BaFSbSe2 in P21/c, ultrathin sheet, 1 ML by EV93 => ionization potential 5.2 eV